First-principles data

When glassy HfO<sub>2</sub>-Ta<sub>2</sub>O<sub>5</sub>-ZrO<sub>2</sub> (molar ratio 73.6:14.9:11.5) is calculated with r²SCAN with HSE06's shift (remark: a learned potential made the glass), the calculated Tauc gap is 4.79 eV and the refractive index at 633 nm is 2.132.

When glassy Sb<sub>53</sub>Se<sub>34</sub>Te<sub>13</sub> is calculated with r²SCAN+rVV10 (remark: a learned potential made the glass), the density is 5.621 g/cm³, the Young's modulus is 22.8 GPa, the mean coordination is 2.67, the mean bond length is 2.766 Å and the formation energy is -0.0691 eV/atom.

When glassy Sb<sub>39</sub>Se<sub>38</sub>Ge<sub>23</sub> is calculated with r²SCAN with HSE06's shift (remark: a learned potential made the glass; this method failed a lab check: Tauc gap, between like materials), the calculated Tauc gap is 0.505 eV.

When non-crystalline Ni<sub>75</sub>Ta<sub>13</sub>B<sub>12</sub> is calculated with r²SCAN (remark: a learned potential made the glass), the density is 10.51 g/cm³, the mean bond length is 2.474 Å and the formation energy is -0.131 eV/atom.

When glassy Hf<sub>0.57</sub>Al<sub>0.26</sub>Ba<sub>0.17</sub>O<sub>1.48</sub>N<sub>0.15</sub> is calculated with r²SCAN+rVV10 (remark: a learned potential made the glass), the density is 7.066 g/cm³, the Young's modulus is 101 GPa, the mean coordination of the cations is 5.77, the mean bond length is 2.202 Å and the formation energy is -3.33 eV/atom.

When glassy Ta<sub>2</sub>O<sub>5</sub>-doped Nb<sub>2</sub>O<sub>5</sub> (23 mol% Ta<sub>2</sub>O<sub>5</sub>) is calculated with r²SCAN+rVV10 (remark: a learned potential made the glass), the mean coordination of the cations is 5.63, the mean bond length is 1.953 Å and the formation energy is -2.88 eV/atom.

We ran HSE on glassy Si<sub>0.63</sub>Y<sub>0.25</sub>Ta<sub>0.12</sub>O<sub>1.2</sub>N<sub>0.49</sub> (remark: a learned potential made the glass) and found that its calculated gap with tail states is 3.72 eV.

When glassy HfO<sub>2</sub>-MgO (molar ratio 77:23) is calculated with r²SCAN with HSE06's shift (remark: a learned potential made the glass), the calculated Tauc gap is 5.63 eV and the refractive index at 633 nm is 2.028.

We ran r²SCAN with HSE06's shift on glassy Se<sub>47</sub>Ge<sub>33</sub>Te<sub>20</sub> (remark: a learned potential made the glass) and found that its refractive index at 1550 nm is 2.860.

We ran r²SCAN with HSE06's shift on amorphous Ti52Zr25Hf23 oxide (remark: a learned potential made the glass) and found that its calculated Tauc gap is 4.21 eV and its refractive index at 633 nm is 2.297.

We ran r²SCAN on glassy Ta<sub>2</sub>O<sub>5</sub>-Al<sub>2</sub>O<sub>3</sub> (molar ratio 82:18) (remark: a learned potential made the glass) and found that its static dielectric constant is 16.4.

When glassy Te<sub>56</sub>Ge<sub>32</sub>Se<sub>12</sub> is calculated with r²SCAN with HSE06's shift (remark: a learned potential made the glass), the refractive index at 1550 nm is 4.041.

When glassy ZrO<sub>2</sub>-La<sub>2</sub>O<sub>3</sub>-Y<sub>2</sub>O<sub>3</sub>-HfO<sub>2</sub> (molar ratio 45.2:15.5:13.5:25.8) is calculated with r²SCAN (remark: a learned potential made the glass), the static dielectric constant is 25.0.

We ran r²SCAN on non-crystalline Fe<sub>67</sub>Si<sub>20</sub>B<sub>7</sub>Hf<sub>6</sub> (remark: a learned potential made the glass) and found that its density is 7.588 g/cm³, its mean coordination is 12.1, its mean bond length is 2.564 Å and its formation energy is -0.106 eV/atom.

We ran r²SCAN on amorphous Ni62Ti38 (remark: a learned potential made the glass) and found that its density is 7.159 g/cm³, its mean coordination is 12.3, its mean bond length is 2.619 Å and its formation energy is -0.319 eV/atom.

We ran r²SCAN+rVV10 on amorphous Ge23Sb6Se47S24 (remark: a learned potential made the glass) and found that its density is 3.735 g/cm³, its Young's modulus is 12.5 GPa, its mean coordination is 2.53, its mean bond length is 2.358 Å and its formation energy is -0.177 eV/atom.

We ran r²SCAN on glassy Si<sub>0.62</sub>Mg<sub>0.17</sub>La<sub>0.11</sub>Al<sub>0.1</sub>O<sub>1.25</sub>N<sub>0.31</sub> (remark: a learned potential made the glass) and found that its static dielectric constant is 8.61.

We ran r²SCAN+rVV10 on glassy ZnO-SnO<sub>2</sub>-MgO (molar ratio 52:42:6) (remark: a learned potential made the glass) and found that its density is 6.046 g/cm³, its Young's modulus is 111 GPa, its mean coordination of the cations is 5.05, its mean bond length is 2.038 Å and its formation energy is -1.74 eV/atom.

We ran HSE on glassy TiO<sub>2</sub>-doped SiO<sub>2</sub> (10 mol% TiO<sub>2</sub>) (remark: a learned potential made the glass) and found that its calculated gap with tail states is 5.55 eV.

When glassy SnO<sub>2</sub>-ZrO<sub>2</sub>-ZnO (molar ratio 71:15:14) is calculated with r²SCAN+rVV10 (remark: a learned potential made the glass), the density is 6.278 g/cm³, the Young's modulus is 125 GPa, the mean coordination of the cations is 5.79, the mean bond length is 2.071 Å and the formation energy is -2.01 eV/atom.

We ran r²SCAN+rVV10 on glassy HfO<sub>2</sub>-La<sub>2</sub>O<sub>3</sub>-Al<sub>2</sub>O<sub>3</sub> (molar ratio 59.2:21.1:19.7) (remark: a learned potential made the glass) and found that its density is 6.784 g/cm³, its Young's modulus is 111 GPa, its mean coordination of the cations is 5.94, its mean bond length is 2.181 Å and its formation energy is -3.62 eV/atom.

We ran r²SCAN on amorphous Zr48Al31Hf21 oxynitride with 29% N (remark: a learned potential made the glass) and found that its static dielectric constant is 22.1.

When glassy Ta<sub>2</sub>O<sub>5</sub>-Al<sub>2</sub>O<sub>3</sub> (molar ratio 90:10) is calculated with r²SCAN with HSE06's shift (remark: a learned potential made the glass), the calculated Tauc gap is 4.70 eV and the refractive index at 633 nm is 2.053.

We ran r²SCAN on glassy SiO<sub>2</sub>-B<sub>2</sub>O<sub>3</sub>-P<sub>2</sub>O<sub>5</sub>-BaO (molar ratio 54.2:19.4:19.4:6.9) (remark: a learned potential made the glass) and found that its static dielectric constant is 4.50.

We ran r²SCAN+rVV10 on glassy Se<sub>43</sub>As<sub>30</sub>Ge<sub>27</sub> (remark: a learned potential made the glass) and found that its density is 4.533 g/cm³, its Young's modulus is 23.3 GPa, its mean coordination is 2.84, its mean bond length is 2.436 Å and its formation energy is -0.0771 eV/atom.

We ran r²SCAN+rVV10 on glassy Al<sub>2</sub>O<sub>3</sub>-Y<sub>2</sub>O<sub>3</sub>-SrO (molar ratio 54.9:22.1:23) (remark: a learned potential made the glass) and found that its density is 3.850 g/cm³, its Young's modulus is 109 GPa, its mean coordination of the cations is 5.18, its mean bond length is 2.089 Å and its formation energy is -3.40 eV/atom.

When amorphous Sn57Hf24Zn11Ga8 oxide is calculated with r²SCAN+rVV10 (remark: a learned potential made the glass), the density is 7.106 g/cm³, the Young's modulus is 128 GPa, the mean coordination of the cations is 5.76, the mean bond length is 2.063 Å and the formation energy is -2.24 eV/atom.

When amorphous As45Si20Te35 is calculated with r²SCAN+rVV10 (remark: a learned potential made the glass), the density is 4.627 g/cm³, the Young's modulus is 24.0 GPa, the mean coordination is 2.87, the mean bond length is 2.517 Å and the formation energy is 0.0656 eV/atom.

We ran r²SCAN with HSE06's shift on a-Si$_{30.3}$B$_{5.2}$Ca$_{1.9}$O$_{46.9}$N$_{15.6}$ (remark: a learned potential made the glass) and found that its calculated Tauc gap is 5.63 eV and its refractive index at 633 nm is 1.608.

We ran HSE on glassy La<sub>0.48</sub>Si<sub>0.47</sub>Ti<sub>0.05</sub>O<sub>1.51</sub>N<sub>0.17</sub> (remark: a learned potential made the glass) and found that its calculated gap with tail states is 4.48 eV.

We ran r²SCAN on glassy Si<sub>0.53</sub>B<sub>0.36</sub>La<sub>0.11</sub>O<sub>0.74</sub>N<sub>0.68</sub> (remark: a learned potential made the glass) and found that its static dielectric constant is 7.53.

When amorphous Sn71In21W8 oxide is calculated with r²SCAN with HSE06's shift (remark: a learned potential made the glass), the calculated Tauc gap is 2.70 eV and the refractive index at 633 nm is 2.083.